HSE06 predicts that tetragonal In$_2$SnPb (space group I$\bar{4}$m2) has a computed VBM–CBM gap of 0.00 eV.

rVV10 predicts that HgGeS (space group P3m1) has a computed VBM–CBM gap of 0.46 eV.

r²SCAN predicts that monoclinic Ag$_2$CdSiSe$_3$Te (space group Cm) ((100) plane strained biaxially by -1.5%) has a computed VBM–CBM gap of 0.69 eV.

AM05 gives orthorhombic NbWAu$_2$ (space group Pmmm) a computed VBM–CBM gap of 0.00 eV.

HSE06 predicts that Li2CdGeSe2Te2 (space group Fmm2) (+2% biaxial strain in the (010) plane) has a computed VBM–CBM gap of 1.38 eV.

HSE06 predicts that TiNb2Al2 (space group P4/mbm) (on the lattice of TiMo2Al2) has a computed VBM–CBM gap of 0.00 eV.

rVV10 gives monoclinic LiO$_8$ (space group C2/m) a computed VBM–CBM gap of 0.00 eV.

BEEF-vdW predicts that Ta7NbPt2 (space group Amm2) has a computed VBM–CBM gap of 0.00 eV.

vdW-DF-cx gives LiGeN (space group P63mc) a computed VBM–CBM gap of 1.38 eV.

GW (G0W0 from r2SCAN) gives tetragonal CsKRb$_2$Mg$_4$P$_4$ (space group I4mm) (+2% equibiaxial strain in (100), other strain components zero) a computed VBM–CBM gap of 2.43 eV.

GW (G0W0 from HSE06) gives trigonal lithium indium telluride (LiInTe$_2$) (space group P$\bar{3}$m1) (-1.5% axial strain in the [11$\bar{2}$0] direction) a computed VBM–CBM gap of 0.84 eV. When unstrained LiInTe2 (tetragonal, I-42d) is measured, the band gap is 1.5 eV (direct).

r²SCAN gives CoPt2Cu3 (space group Cmcm) a computed VBM–CBM gap of 0.00 eV.